First-principles data

Q: What does DFT (PBEsol) give for a sheet of NbWTe3S?
A: The ΔE_f is -0.36 eV/atom.

Task: estimate the PBE+D3 result for trigonal Ga4TeSSe2 (space group P3m1).
Answer: ΔE_f -0.53 eV/atom

Q: What does MACE-MPA-0 (machine-learned potential) give for monoclinic MgCdZnO3 (space group C2/m)?
A: The ΔE_f is -1.75 eV/atom.

Task: estimate the SevenNet-0 (machine-learned potential) result for orthorhombic Na3Ag2F5 (space group Immm).
Answer: ΔE_f -2.00 eV/atom

Task: estimate the optB86b-vdW result for rhombohedral ScAlAs2 (space group R-3m) (remark: doubtful: it includes the strain energy of another functional's geometry).
Answer: ΔE_f -0.75 eV/atom

Task: estimate the DFT (PBE) result for trigonal Ta2NbC3 (space group P-3m1).
Answer: ΔE_f -0.65 eV/atom

Task: estimate the PET-OMat-S (machine-learned potential) result for Hf2VSe6 (space group C2/m) (remark: doubtful: it includes the strain energy of another functional's geometry).
Answer: ΔE_f -1.06 eV/atom

Task: estimate the PET-MAD-S 1.6 (machine-learned potential) result for Pd2As (space group P-62m).
Answer: ΔE_f -0.36 eV/atom

Task: estimate the r2SCAN meta-GGA result for YSc3Cu4 (space group Im-3m).
Answer: ΔE_f -0.25 eV/atom

Task: estimate the r2SCAN meta-GGA result for tetragonal HfSnO4 (space group P-421m).
Answer: ΔE_f -2.87 eV/atom

Task: estimate the SevenNet-0 (machine-learned potential) result for Ca2ZrRuO6 (space group I4/m).
Answer: ΔE_f -2.49 eV/atom

Task: estimate the PET-OMAD-S (machine-learned potential) result for tetragonal SnPbSi2Ge4 (space group I-4).
Answer: ΔE_f 0.10 eV/atom

Task: estimate the r2SCAN meta-GGA result for PtPdGeSi (space group Pmc21) (remark: doubtful: it includes the strain energy of another functional's geometry).
Answer: ΔE_f -0.52 eV/atom

Q: What does DFT-LDA give for a two-dimensional structure of monoclinic Mo2S2SeTe (space group Cm) (1 monolayer) (remark: doubtful: it includes the strain energy of another functional's geometry)?
A: The ΔE_f is -0.73 eV/atom.

Task: estimate the r2SCAN meta-GGA result for cubic yttrium platinum antimonide (YPtSb) (space group F-43m).
Answer: ΔE_f -1.38 eV/atom

Q: What does r²SCAN+SOC give for monoclinic Au2InSb (space group P21/m) (remark: doubtful: it includes the strain energy of another functional's geometry)?
A: The ΔE_f is -0.12 eV/atom.

Task: estimate the TPSS result for γ-germanium nitride (remark: doubtful: it includes the strain energy of another functional's geometry).
Answer: ΔE_f 0.03 eV/atom
When Ge3N4 (phase not stated) is measured, the formation enthalpy is -65.3 kJ/mol (298 K).

Q: What does DFT (PBEsol) give for Au4Al5Ga3 (space group P-43m)?
A: The ΔE_f is -0.39 eV/atom.

Task: estimate the SevenNet-l3i5 (machine-learned potential) result for rhombohedral GaInO3 (space group R32).
Answer: ΔE_f -1.65 eV/atom

Q: What does r2SCAN meta-GGA give for rhombohedral BiRuO3 (space group R3c)?
A: The ΔE_f is -1.08 eV/atom.

Task: estimate the optB88-vdW result for Ti3W2Si3 (space group P63/mcm).
Answer: ΔE_f -0.47 eV/atom

Task: estimate the DFT (PBEsol) result for Ga3Al2As4Sb (space group R3m).
Answer: ΔE_f -0.29 eV/atom

Q: What does PET-MAD-S 1.6 (machine-learned potential) give for monoclinic RuIr5 (space group C2/m)?
A: The ΔE_f is -0.01 eV/atom.

Task: estimate the PET-OMat-S (machine-learned potential) result for trigonal Li2ZnSi3 (space group P3m1).
Answer: ΔE_f -0.14 eV/atom

Q: What does DFT (PBEsol) give for rhombohedral AlIn3Sb3N (space group R3m)?
A: The ΔE_f is 0.01 eV/atom.

Q: What does PET-OMat-S (machine-learned potential) give for TiNi4As2 (space group P42/mnm)?
A: The ΔE_f is -0.41 eV/atom.

Task: estimate the r2SCAN meta-GGA result for Cd4S2TeSe (space group Pm).
Answer: ΔE_f -0.71 eV/atom

Q: What does PBE+D3(BJ) give for monoclinic In2AlGaSe2Te2 (space group Pm)?
A: The ΔE_f is -0.38 eV/atom.

Q: What does DFT-LDA give for tetragonal LaRu2P2 (space group I4/mmm) (remark: doubtful: it includes the strain energy of another functional's geometry)?
A: The ΔE_f is -1.08 eV/atom.

Q: What does PBE+D3 give for monoclinic In3P2As (space group Cm)?
A: The ΔE_f is -0.25 eV/atom.

Q: What does PET-MAD-S 1.6 (machine-learned potential) give for trigonal MgCdZn2S4 (space group P3m1)?
A: The ΔE_f is -1.11 eV/atom.

Task: estimate the r2SCAN meta-GGA result for monoclinic SiGe2S6 (space group C2) (remark: doubtful: it includes the strain energy of another functional's geometry).
Answer: ΔE_f -0.43 eV/atom